First-principles data

PBE gives tetragonal Mg5S4F2 (No. 115) an atomic volume of 16.4 Å³/atom.